Simulation summary

gaseous HfCpCl2⁻ (singlet, anion of: dichloro(cyclopentadienyl)hafnium) was studied in ωB97M-V//ωB97X-D3(BJ) (remark: a ground state's spin is unsure), where its ΔE(singlet → triplet) excluding zero-point energy equals 0.17 eV.